First-principles data

Formula, Theory, Remark, "Vacancy-mediated migration barrier of substitutional Mo on Ru sites along [1-100], as an Mo–vacancy pair [eV]", "Vacancy-mediated migration barrier of substitutional Mo on Ru sites along [22-4-3], as an Mo–vacancy pair [eV]", Em^[1-100] (Mo interstitial/interstitialcy) [eV], Em^[22-4-3] (Mo interstitial/interstitialcy) [eV]
Mo grain-boundary diffusion in the (11-24)[1-100] symmetric tilt GB of HCP Ru, RPBE, the same calculation in r2SCAN missed its lab check, 1.85, 1.73, 1.87, 1.51